Simulation summary

Calculations on C on La's site in hexagonal La2O3 (P-3m1) (charge +1, at a 4-fold site of O, 4-fold site of O and a 4-fold site of O, C1 symmetry) with r²SCAN (remark: the structure may be metastable in r2SCAN) yield an average C–O bond length over 3 bonds to the defect C of 1.301 Å and a total magnetic moment (spin contribution) of 0 μB.